Calculated properties

compound; symmetry; case; functional; calculated band gap [eV]
MoTa4Zr; Amm2; -1.5% (010) biaxial strain; r2SCAN meta-GGA; 0.00
AgErTe2; P-421m; under an applied pressure of 2 GPa; mBEEF; 0.00